{"compound": "CuAu-ordered In0.5Ga0.5Sb", "method": "PET-MAD-S 1.6 (machine-learned potential)", "volume [Å^3/atom]": 31.9}
{"compound": "CGe4Sn5", "space_group": "No. 160", "method": "PBEsol", "ΔHf [eV atom⁻¹]": 0.34}
{"compound": "Se4SnV", "space_group": "No. 10", "method": "PET-OMat-S (machine-learned potential)", "remark": "doubtful: it includes the strain energy of another functional's geometry", "ΔHf [eV atom⁻¹]": -0.43}
{"compound": "InBP2", "space_group": "R3m", "method": "PBE+D3", "volume [Å^3/atom]": 18.3}
{"compound": "Ta3NbO10", "space_group": "Amm2", "system": "at 4.5 GPa", "method": "PBEsol", "maximum first-shell Nb–neighbour separation r_max [Å]": 1.976, "ΔV/V0 [%]": -5.439}
{"compound": "O8P2Te", "space_group": "No. 58", "system": "relaxed from the Pnnm structure", "method": "HSE06@PBE", "computed VBM–CBM gap [eV]": 1.59}
{"compound": "C40 TaSi2", "space_group": "P6422", "system": "-2.25% biaxial strain in the (11-20) plane, other dimensions held", "method": "PBE", "near-Fermi-level density of states (DOS, window half-width ≈ 0.2 eV) [states/eV per atom]": 0.310}
{"compound": "SnSi6C7", "space_group": "R3m", "method": "PET-MAD-S 1.6+D3(BJ) (machine-learned potential)", "remark": "without LO-TO splitting", "highest optical phonon frequency at Γ [cm-1]": 929}
{"compound": "I3P3Sb4", "space_group": "No. 6", "system": "at 4 GPa", "method": "PBEsol", "unit-cell edge length a [Å]": 11.25, "unit-cell edge length b [Å]": 3.852, "c-axis length [Å]": 11.89, "ρ_calc [g/cm³]": 6.196, "mean nearest-neighbor separation [Å]": 2.740, "shortest bond length from Sb to its first coordination sphere [Å]": 2.561}
{"compound": "ReO3-type O3W", "method": "rVV10", "lowest optical phonon frequency at Γ (imaginary shown as negative) [cm-1]": -281.5}
{"compound": "BaNa2Si4", "space_group": "No. 46", "method": "r2SCAN+D4", "computed minimum vertical band gap [eV]": 1.411}
{"compound": "BaO6SnTiZr", "space_group": "No. 216", "method": "PBEsol", "ΔHf [eV atom⁻¹]": -2.81}
{"compound": "ordered Ga0.5Al0.5N", "space_group": "No. 156", "system": "ε_biax = -1.6% in the (0001) plane", "method": "PET-OMAD-S (machine-learned potential)", "strain energy Es [meV/atom]": 7.652, "mean biaxial stress (tension positive) [GPa]": -7.167}
{"compound": "As2BiCd3Sb", "space_group": "No. 187", "method": "LDA", "ΔHf [eV atom⁻¹]": 0.27}
{"compound": "HfNi2Si2", "space_group": "No. 139", "method": "PBE", "near-Fermi-level density of states (DOS, window half-width ≈ 0.2 eV) [states/eV per atom]": 0.518}
{"compound": "GeSi3TaTi3", "space_group": "No. 25", "system": "(001) in-plane biaxial strain of +2.4%, no out-of-plane cell relaxation", "method": "PBEsol", "mean nearest-neighbor separation [Å]": 2.606, "shortest bond length from Si to its first coordination sphere [Å]": 2.584, "maximum first-shell Si–neighbour separation r_max [Å]": 2.993}